Simulation summary

| crystal | symmetry | case | functional | result |
|---|---|---|---|---|
| CsSc3Te5 | P21/m | - | r2SCAN+rVV10 | energy of the cheapest swap of two unlike atoms 3.36 eV |
| CuCs₂SbO₄ | P2₁/m, No. 11 | - | r2SCAN | bulk modulus 22 GPa |
| tetragonal Fe3B | I-4 | - | r2SCAN | elongation of the equilibrium shape 1.05; flatness of the equilibrium shape 1; share of the equilibrium shape on its main form of face 24 %; mean surface energy of the equilibrium shape 2.57 J/m²; formation energy of a 5 nm particle 0.051 eV per atom; sphericity of the equilibrium shape 0.97 |
| Ac4Si2PO8Cl | P21/m | - | r2SCAN+rVV10 | energy of formation -3.32 eV per atom |
| Pb₆Ra₃Te₂Se₇ | P-31m, No. 162 | - | r2SCAN+rVV10 | bulk modulus 46 GPa |
| Al₃Zr₁₁CsSb₂ | P4/mmm, No. 123 | - | r2SCAN | volume 25.0 Å³ per atom |
| delafossite CuYO₂ | R-3m, No. 166 | - | the study of doping limits (r2SCAN, against HSE06's band edges) | p-type doping limit above the valence-band top -0.04 eV |
| SnHfLiP₃ | P-3m1, No. 164 | - | r2SCAN+rVV10 | shear modulus 30 GPa; Young's modulus 75 GPa |
| BiLa₂O₂ | Cmcm, No. 63 | - | r2SCAN+rVV10 | energy of formation -2.96 eV per atom |
| LiNaTe | Pnma, No. 62 | - | HSE06 | computed least direct gap 3.23 eV |
| Pd3Te | I4/mmm | (001) surface | RPBE | adsorption energy of H by RPBE 0.14 eV |
| Bi₂O₅ | C2/c, No. 15 | - | the study of doping limits (r2SCAN, against HSE06's band edges) | n-type doping limit below the conduction-band bottom -1.70 eV |